Calculated properties

When an In atom (bonded to 6 O; 3.60 Å from the defect) at interstitial H (charge -1; as H on metal; nearest metals In at 1.8 Å, In at 1.9 Å, In at 2.1 Å, Zn at 3.1 Å and In at 3.4 Å) in amorphous indium-zinc oxide (5:1 In:Zn) is calculated with DFT-r2SCAN (remark: such values missed their lab check, which had only other elements; a learned potential made the glass; the structure isn't a minimum in HSE06; usually not the lowest form at this charge), the C_Q (e²qQ/h) of ¹¹⁵In is 88 MHz and the η_Q is 0.68. When an In atom (bonded to 6 O at 2.07 to 2.49 Å) in amorphous indium-gallium oxide (2:1 In:Ga) (quenched, defect-free, sample ID 4) is calculated with r2SCAN with semicore states (remark: such values missed their lab check, which had only other elements; a learned potential made the glass), the C_Q (e²qQ/h) of ¹¹⁵In is -242 MHz. We ran LAK on r2SCAN geometries on an In atom (bonded to 5 O at 2.06 to 2.28 Å) in amorphous indium-zinc oxide (2:1 In:Zn) (quenched, defect-free, sample ID 5) (remark: such values missed their lab check, which had only other elements; a learned potential made the glass) and found that its C_Q (e²qQ/h) of ¹¹⁵In is -209 MHz. We ran LAK on r2SCAN geometries on an In atom (bonded to 5 O and 1 H; to 7 O without the defect; 2.06 Å from the defect) at an O vacancy with one H 2.9 Å away (charge -1; as H on metal; the missing O was bonded to 2 In and 2 Ga; the metals nearest to the vacant site are Zn at 0.9 Å, In at 2.2 Å, In at 2.4 Å, Ga at 2.6 Å and Zn at 3.4 Å) in a-InGaZnO (In:Ga:Zn = 2:3:1) (remark: such values missed their lab check, which had only other elements; a learned potential made the glass; metals trap two of the electrons, and in HSE06 such forms are almost never as stable as charge +1) and found that its C_Q (e²qQ/h) of ¹¹⁵In is 145 MHz.